First-principles data

At the r²SCAN level, Ta5Ge2Si (space group I4/mcm) shows a net magnetization of 0.0 μB per atom.

According to r²SCAN+rVV10, PbHgS2 (space group Fd-3m) has a calculated lowest direct bandgap of 0.96 eV.

According to r²SCAN, Li2Si2O3Se2 (space group P2) has an E_form of -2.0 eV/atom.

According to RPBE, RuRh2(0001) (space group P-3m1) has an adsorption energy of atomic nitrogen at the GGA-RPBE level of -0.09 eV, an adsorption energy of atomic oxygen at the GGA-RPBE level of 0.60 eV and a ΔE_N* − ΔE_O* (RPBE) of -0.69 eV.

At the HSEsol level, ZrAl4C4 (space group P-3m1) shows an E_form of -0.4 eV/atom.

At the rev-vdW-DF2 level, Lu2TeS2 (space group R-3m) shows a net magnetization of 0.0 μB per atom.

According to HSE06, Tl2MoO6 (space group C2/c) has a calculated E_gap of 1.9 eV.

According to r²SCAN, TbNi2Sb2 (space group P4/nmm) has an E_form of -0.6 eV/atom.